Simulation summary

Crystal	Space group	Case	Method	Remark	Substitution energy [eV]
rutile germania	-	Cl_{O}, 1 in 16	DFT-r2SCAN	-	5.77
cubic NbNiSi	F-43m	Zr_{Nb}, 1 in 8	DFT-PBEsol	doubtful: it includes the strain energy of another functional's geometry	-1.47
IrSi	P213	Ni substituting for Ir, 1 in 16	TPSS	doubtful: it includes the strain energy of another functional's geometry	0.16
CoNi2Al3	P-3m1	Ga substituting for Al (next to 2 Co and 6 Ni), 1 in 18	PET-OMat-S (machine-learned potential)	-	0.60
tetragonal O9Pb3Ti2Zr	P4mm	Ga_{Pb} (site 2 of 3), 1 in 6	DFT (LDA)	doubtful: it includes the strain energy of another functional's geometry	1.07
pyrite-type platinum diantimonide	-	In_{Sb}, 1 in 16	DFT-r2SCAN	doubtful: it includes the strain energy of another functional's geometry	0.70
tetragonal GeSiW	I4mm	In_{Ge}, 1 in 9	DFT-PBE	doubtful: it includes the strain energy of another functional's geometry	1.29
tetragonal InN4Sc2Y	I-4m2	Zn_{In}, under -0.75% of biaxial strain in the (001) plane, 1 in 5	DFT-PBEsol	-	1.02
Sn2S3Te	Ima2	Cl substituting for S (site 1 of 2), 1 in 12	MACE-MPA-0 (machine-learned potential)	-	-0.84
YIn3N4	Pm-3m	Si substituting for N (next to 4 In and 2 Y), 1 in 16	DFT-r2SCAN	doubtful: it includes the strain energy of another functional's geometry	4.96
orthorhombic Al2Cu	Immm	Ga_{Al}, 1 in 18	DFT (LDA)	doubtful: it includes the strain energy of another functional's geometry	0.09
hexagonal MoS4Sn	P-6m2	Ta_{Sn}, 1 in 4	r2SCAN+D3(BJ)	-	-2.53
double perovskite strontium nickel tungstate	I4/m	N_{O} (6-fold site), 1 in 18	DFT-PBEsol	doubtful	3.87
rhombohedral Ge7Sn	R3m	Ga_{Ge} (site 6 of 7), 1 in 28	DFT-PBEsol	-	-0.05
trigonal PtSe4Ti	P-3m1	Sc_{Ti}, 1 in 4	rev-vdW-DF2	doubtful: it includes the strain energy of another functional's geometry	-1.05
gamma-germanium(IV) nitride	-	S_{N}, 1 in 16	TPSS	doubtful: it includes the strain energy of another functional's geometry	2.12